Crystal  System  Functional  Remark  Barrier along the proposed path, relative to the adsorbed reactant [eV]  Energy of the highest point on the proposed path relative to the gas-phase reactant [eV]
AlH$_3$(N(CH$_3$)$_3$)(a) → AlH$_2$(N(CH$_3$)$_3$)(a) + H(a) over Ru (0001) at a Cl precoverage of 5.9 per nm²  slab cell with a surface area of 1.02 nm²  RPBE//rev-vdW-DF2  no saddle, as the path falls straight to the products; the top lies below the separated reactants or products  -0.05  -2.18